Simulation summary

compound; symmetry; system; functional; result
BaSnO2; P4mm, no. 99; (001) biaxial strain, ε = -1.5%; PBE+D3; calculated min. direct gap 1.436 eV
WMoSi4; P4/mmm, no. 123; uniaxial strain ε = +2% along [110]; DFT-PBEsol; "density of states within about 0.2 eV of the Fermi energy 0.085 states/eV per atom; strain energy 7.258 meV atom⁻¹; uniaxial stress (tension positive) 8.622 GPa"